Simulation summary

compound & space group & case & functional & remark & energy of substitution [eV] \\
\hline
HfZrGa6 & P4/mmm & tin-for-gallium substitution (Sn_Ga) (next to 8 Ga and 4 Hf), 1 of 24 replaced & DFT (PBEsol) & doubtful & 0.97 \\
ScTiAl6 & P4/mmm & Ga substituting for Al (next to 8 Al, 2 Sc and 2 Ti), 1 in 24 & DFT-LDA & doubtful: it includes the strain energy of another functional's geometry & -0.05 \\
TiPd7 & C2/m & nickel-for-palladium substitution (Ni_Pd) (next to 12 Pd), 1 of 28 replaced & r2SCAN meta-GGA & - & 0.43 \\
Na6CdGe2 & C2/m & antimony-for-cadmium substitution (Sb_Cd), 1 of 4 replaced & HSE06 hybrid DFT & - & 0.21 \\
beta-MoSi2 & P6222 & manganese-for-silicon substitution (Mn_Si), 1 of 18 replaced & r2SCAN meta-GGA & - & 0.61 \\
cubic CaSiO3 perovskite & Pm-3m & hafnium-for-calcium substitution (Hf_Ca), 1 of 8 replaced & N12 & doubtful: the cell's symmetry or starting geometry may have kept it from a lower structure & 6.41 \\
Pb3Sn2HgTe6 & Pm & Al substituting for Pb (site 2 of 3), 1 in 6 & r2SCAN+rVV10 & - & 0.39 \\
SrBiNO5 & P1 & tin-for-bismuth substitution (Sn_Bi), 1 of 4 replaced & DFT (PBEsol) & doubtful: it relaxed to a cell whose proportions differ from the given one's by over 8% & 0.32 \\
beta-HgS & F-43m & titanium-for-mercury substitution (Ti_Hg), 1 of 27 replaced & DFT (PBEsol) & - & -1.75 \\
NbS & P3m1 & silver-for-niobium substitution (Ag_Nb), 1 of 18 replaced & PET-OMAD-S (machine-learned potential) & - & 2.02 \\
K3Na3Nb8P5O35 & R32 & Cl substituting for O (site 6 of 7), 1 in 35 & TM & doubtful: it includes the strain energy of another functional's geometry & 3.57 \\
InGaNAs & Pmc21 & Si substituting for N, 1 in 8 & PBEsol+D3(BJ) & doubtful: it includes the strain energy of another functional's geometry & 2.08 \\